Cp adsorbed on Ru(10-15) by rev-vdW-DF2 → Bader charge on the adsorbate (net) -0.35 e, Δφ on adsorption at 1.35 nm² per adsorbate -0.48 eV, ω_max of the adsorbate (harmonic) 3111 cm^-1
AlCl3 on the (101) surface of α-cristobalite SiO2 carrying 4.9 Cl atoms per nm², molecular adsorption, coverage 0.61 nm⁻² by r2SCAN+rVV10 → Bader charge on the adsorbate (net, positive for electron loss) 0.00 e, vacuum level shift ΔE_vac due to adsorption 0.51 eV
SiH4 on a (2×1)-O overlayer at threefold hollows on W(110), θ_O = 1/2 ML, molecular adsorption, coverage 0.88 nm⁻² by r2SCAN+rVV10 (remark: at best metastable, as a reacted form is lower in r2SCAN+rVV10) → Bader charge on the adsorbate (net, positive for electron loss) 0.05 e, work function change upon adsorption -0.47 eV
Al(C2H5)3 adsorbate on the Al termination of θ-CuAl2(001) with an existing chlorine adlayer of 8.2 atoms nm⁻², slab area 1.46 × 10⁻¹⁴ cm² per cell by rev-vdW-DF2 (remark: the surface itself rearranges) → Bader charge on the adsorbate (net) 0.07 e, adsorption-induced work function change 0.04 eV, ω_max of the adsorbate (harmonic) 2998 cm^-1
CH2C(CH)N adsorbed on Si-terminated TaSi2(10-12) by rev-vdW-DF2 → Bader charge on the adsorbate (net) -2.62 e, Δφ on adsorption at 1.53 nm² per adsorbate -0.32 eV, ω_max of the adsorbate (harmonic) 3039 cm^-1
NEt3 adsorbed on bare β-Mo2N(001), molecular adsorption, coverage 0.69 nm⁻² by r2SCAN+rVV10 (remark: the surface is metastable, as it has a lower form) → Bader charge on the adsorbate (net, positive for electron loss) -0.06 e, work function change upon adsorption -0.89 eV
CH3 adsorbed on bare Si(100), with buckled dimers (p(2×2)), coverage 0.85 per nm², intact by r2SCAN+rVV10 → Bader charge on the adsorbate (net, positive for electron loss) -0.67 e, vacuum level shift ΔE_vac due to adsorption -0.25 eV, absolute net spin population of the adsorbate from Hirshfeld analysis 0.00 Bohr magnetons
atomic Sc adsorbed on Al/Sc-terminated Al3Sc(111) precovered with 10.3 N per nm², slab area 1.16 × 10⁻¹⁴ cm² per cell by rev-vdW-DF2 (remark: the surface itself rearranges; may include a further rebuilding of the surface) → Bader charge on the adsorbate (net) 1.67 e, adsorption-induced work function change -1.30 eV, ω_max of the adsorbate (harmonic) 387 cm^-1
SiH3/CoSi2(111) (Si-terminated, Si precoverage 16.1 nm⁻²), slab area 1.12 × 10⁻¹⁴ cm² per cell by rev-vdW-DF2 → Bader charge on the adsorbate (net) 0.15 e, adsorption-induced work function change -0.21 eV, ω_max of the adsorbate (harmonic) 2161 cm^-1
CHCHC(ads) on Al3Ti(110) with Al termination by rev-vdW-DF2 → Bader charge on the adsorbate (net) -2.88 e, Δφ on adsorption at 1.4 nm² per adsorbate -0.12 eV, ω_max of the adsorbate (harmonic) 2898 cm^-1
cyclo[CH(SiH2)CHCHCHCH] adsorbed on Sc/Si-terminated ScSi(010) (axes c < a < b) by rev-vdW-DF2 (remark: the program warned about an electronic state) → Bader charge on the adsorbate (net) -0.90 e, Δφ on adsorption at 1.16 nm² per adsorbate 0.25 eV, ω_max of the adsorbate (harmonic) 3113 cm^-1
SiH adsorbed on the Co (0001) facet by rev-vdW-DF2 → Bader charge on the adsorbate (net) 0.34 e, Δφ on adsorption at 0.85 nm² per adsorbate -0.21 eV, ω_max of the adsorbate (harmonic) 2088 cm^-1
Si adatom on the Rh(111) surface with an initial Si areal density of 10.2 nm⁻², slab area 1.57 × 10⁻¹⁴ cm² per cell by rev-vdW-DF2 (remark: the surface itself rearranges; an adsorbed state may be short-lived) → Bader charge on the adsorbate (net) 0.43 e, adsorption-induced work function change -0.01 eV, ω_max of the adsorbate (harmonic) 256 cm^-1
Ir(CH2CHCH2)2 adsorbed on Al/Ir-terminated IrAl(110) by rev-vdW-DF2 (remark: a bond is so stretched that an adsorbate may be little more than its pieces; some starts fell apart, so it may be short-lived) → Bader charge on the adsorbate (net) -0.94 e, Δφ on adsorption at 1.02 nm² per adsorbate -1.08 eV, ω_max of the adsorbate (harmonic) 3108 cm^-1
TiI2(ads) on TiSi(210) (Si-term., b < c < a) by rev-vdW-DF2 → Bader charge on the adsorbate (net) 0.07 e, Δφ on adsorption at 0.97 nm² per adsorbate -0.03 eV, ω_max of the adsorbate (harmonic) 279 cm^-1
CH3CH2CH2C adsorbed on the Ir (211) facet by rev-vdW-DF2 → Bader charge on the adsorbate (net) -0.22 e, Δφ on adsorption at 1.09 nm² per adsorbate -0.70 eV, ω_max of the adsorbate (harmonic) 3019 cm^-1
OSiO(ads) on Al3Ta(110) with Al termination by rev-vdW-DF2 → Bader charge on the adsorbate (net) -1.86 e, Δφ on adsorption at 1.4 nm² per adsorbate 0.41 eV, ω_max of the adsorbate (harmonic) 933 cm^-1
NH3 adsorbed on bare 4H-SiC(11-20), coverage 0.93 per nm², intact by r2SCAN+rVV10 → Bader charge on the adsorbate (net, positive for electron loss) -0.05 e, vacuum level shift ΔE_vac due to adsorption -0.83 eV
Me3Ga on the clean (100) face of TiN, molecular adsorption, coverage 0.86 nm⁻² by r2SCAN+rVV10 → Bader charge on the adsorbate (net, positive for electron loss) -0.15 e, work function change upon adsorption 0.20 eV
AlCl3* on bixbyite In2O3(111) fluorinated with 3.4 bridging F per nm², molecular adsorption, coverage 0.56 nm⁻² by r2SCAN+rVV10 (remark: a bond of the surface opens) → Bader charge on the adsorbate (net, positive for electron loss) 0.14 e, vacuum level shift ΔE_vac due to adsorption 0.30 eV
pyrrole adsorbed on hydroxylated monoclinic ZrO2(-111), with 4.5 bridging OH per nm², molecular adsorption, coverage 0.75 nm⁻² by r2SCAN+rVV10 → Bader charge on the adsorbate (net, positive for electron loss) 0.02 e, vacuum level shift ΔE_vac due to adsorption -0.02 eV
CHOH adsorbed on Al/Co-terminated CoAl(110) by rev-vdW-DF2 (remark: some starts fell apart, so it may be short-lived) → Bader charge on the adsorbate (net) -0.79 e, Δφ on adsorption at 0.91 nm² per adsorbate -0.41 eV, ω_max of the adsorbate (harmonic) 3530 cm^-1
TiCl4 on the fluorinated rutile SnO2(110) surface carrying 4.7 terminal and 4.7 bridging F atoms per nm², molecular adsorption, coverage 0.78 nm⁻² by r2SCAN+rVV10 (remark: the gap nearly closes, so it's sensitive to the cell and method) → Bader charge on the adsorbate (net, positive for electron loss) 0.10 e, vacuum level shift ΔE_vac due to adsorption 0.36 eV
Ni/Si-terminated NiSi(111) with adsorbed PH by rev-vdW-DF2 → Bader charge on the adsorbate (net) -0.70 e, Δφ on adsorption at 1.16 nm² per adsorbate -0.16 eV, ω_max of the adsorbate (harmonic) 2215 cm^-1
SiN(C(CH3)(NCH3))(CH3) adsorbed on Ru/Si-terminated CsCl-type RuSi(110) by rev-vdW-DF2 → Bader charge on the adsorbate (net) 0.14 e, Δφ on adsorption at 0.97 nm² per adsorbate -1.93 eV, ω_max of the adsorbate (harmonic) 3092 cm^-1
CoCp2 adsorbed on fluorinated monoclinic HfO2(-111), with 18.3 F per nm², coverage 0.76 per nm², intact by r2SCAN+rVV10 (remark: the surface is metastable, as it has a lower form; a bond of the surface opens) → Bader charge on the adsorbate (net, positive for electron loss) 0.97 e, vacuum level shift ΔE_vac due to adsorption -2.84 eV, absolute net spin population of the adsorbate from Hirshfeld analysis 0.00 Bohr magnetons
benzene adsorbed on a free monolayer of MoS2, coverage 0.72 per nm², intact by r2SCAN+rVV10 → Bader charge on the adsorbate (net, positive for electron loss) 0.04 e, vacuum level shift ΔE_vac due to adsorption -0.14 eV
CN(ads) on RuAl(100) with Al termination by rev-vdW-DF2 → Bader charge on the adsorbate (net) -0.94 e, Δφ on adsorption at 1.07 nm² per adsorbate 1.36 eV, ω_max of the adsorbate (harmonic) 2152 cm^-1
Co(tmeda)Cl adsorbed on Co/Si-terminated CoSi(100) precovered with 15.4 Si per nm², 1.56 nm² cell, tmeda: tetramethylethylenediamine by rev-vdW-DF2 (remark: the surface itself rearranges; an adsorbed state may be short-lived; the layer is metastable) → Bader charge on the adsorbate (net) -0.40 e, adsorption-induced work function change -0.80 eV, ω_max of the adsorbate (harmonic) 3059 cm^-1
NH2 on Mo(110) at an initial Cp coverage of 1.7 nm⁻², slab area 1.75 × 10⁻¹⁴ cm² per cell by rev-vdW-DF2 → Bader charge on the adsorbate (net) -0.53 e, adsorption-induced work function change -0.11 eV, ω_max of the adsorbate (harmonic) 3397 cm^-1
HfCl4 on C(111):H (diamond, one H per topmost C), molecular adsorption, coverage 1.14 nm⁻² by r2SCAN+rVV10 → Bader charge on the adsorbate (net, positive for electron loss) -0.02 e, vacuum level shift ΔE_vac due to adsorption 0.03 eV
tetrakis(dimethylamido)hafnium adsorbed on bare Pt(111), molecular adsorption, coverage 0.94 nm⁻² by r2SCAN+rVV10 → Bader charge on the adsorbate (net, positive for electron loss) 0.65 e, work function change upon adsorption -1.79 eV